Task: estimate the PET-MAD-S 1.6 (machine-learned potential) result for the hafnium titanium oxide Hf3TiO8 (space group #121) (+2.4% uniaxial strain along [110], other dimensions held).
Answer: strain energy per atom 5.804 meV atom⁻¹ and uniaxial tensile stress (negative in compression) 7.016 GPa

Task: estimate the GFN1-xTB (tight binding) result for WMoS2Se2 (space group P-6m2) (-1.5% biaxial strain in the (0001) plane) (remark: doubtful: it relaxed to a cell whose proportions differ from the given one's by over 8%).
Answer: strain energy per atom 5.134 meV atom⁻¹ and mean in-plane stress σ_∥ (positive = tensile) -3.080 GPa

Q: What does PBE give for the iron nickel phosphide FeNiP (space group #6) (+2% biaxial strain in the (010) plane) (remark: doubtful)?
A: The strain energy per atom is 7.846 meV atom⁻¹.

Task: estimate the PBE result for ZrGe2SiO8 (space group #5) (+1.5% biaxial strain in the (001) plane).
Answer: strain energy per atom 0.603 meV atom⁻¹ and mean in-plane stress σ_∥ (positive = tensile) 0.351 GPa